hydroxylated (111)-oriented MgO slab with 13.1 bridged OH groups per nm², O atom (bonded to O and 3 Mg of the surface) of reacted atomic O (turned into HO2 (with OH from the slab, on Mg)), coverage 1.09 per nm² by r²SCAN on r²SCAN+rVV10 geometries (remark: other products may be lower) → Bader charge on O in the ground state -0.82 e
bare TiN(100) surface, tetrakis(dimethylamido)molybdenum adsorbed on a full inhibitor layer of bis(dimethylamino)dimethylsilane (bound by SiMe2(NMe2)2 → SiC4H12N* + C2H6N*; 1.1 per nm²), 1.78 nm² cell, gas at 10 Pa by transition-state theory on optB88-vdW//r²SCAN+rVV10 (remark: not checked against measurements; its electronic state is in doubt; with estimated vibrations) → common logarithm of the fraction of sites occupied by the intact molecule at equilibrium at 250 °C, disregarding reactions -6.7
gas-phase reaction Ru(C2H5)Cp(CO)2 + SiH3OH → Ru(OSiH3)Cp(CO)2 + C2H6, second reactant: a molecular model of a lone silanol, in its smallest model; surface modeled: silica by ωB97M-V//ωB97X-D3(BJ) → transmission coefficient κ (Eckart tunneling, highest TS, 100 °C) 2.5, transmission coefficient κ (Eckart tunneling, highest TS, 200 °C) 1.7, transmission coefficient κ (Eckart tunneling, highest TS, 300 °C) 1.4, transmission coefficient κ (Eckart tunneling, highest TS, 400 °C) 1.3
Be(011̄2) slab [P6₃/mmc], 15.8 Å slab, relaxed in the 1×1 cell, cut between atomic planes 0.44 Å apart, for the Be atom 2.18 Å below the outermost atom by r2SCAN → atomic displacement along the outward surface normal from the bulk-truncated position -0.05 angstrom, in-plane displacement from the bulk position 0.07 angstrom, d_min(Be-Be) 2.189 angstrom
non-crystalline In₂O₃, In atom (bonded to 5 O; 3.87 Å from the defect) at an O vacancy (charge +2; the missing O was bonded to 4 In; nearest metals In at 2.2 Å, In at 2.5 Å, In at 2.9 Å, In at 3.0 Å and In at 3.6 Å) by HSE06 on r²SCAN geometries (remark: such values missed their lab check, which had only other elements; a learned potential made the glass) → ¹¹⁵In NMR quadrupolar coupling parameter C_Q 277 MHz
Gd,Ta-codoped polar orthorhombic Hf₀.₅Zr₀.₅O₂ (Pca2₁) with 3.12% Gd and 3.12% Ta on the cation sites, stress-free, one quasi-random Hf15Zr15GdTaO64 cell, uniform polarization reversal with the polar and spacer layers swapping roles by PBEsol (remark: not checked against measurements; another path to the same state is lower) → ferroelectric switching barrier 89.2 meV per formula unit
H-covered Si(110), neutral S atom on Si's site, 1.25 nm² cell by r²SCAN+rVV10 (remark: this method missed its lab check; includes a rearrangement of the surface) → segregation energy from the sixth atomic layer to the top atomic layer, negative if favourable -0.44 eV
AlH⁺ + OH⁻ channel in the electron-impact ion-pair dissociation of gas-phase AlH(OH) by B2GP-PLYP-D3(BJ)//ωB97X-D3(BJ) (remark: not checked against measurements) → thermochemical onset at 0 K 10.43 eV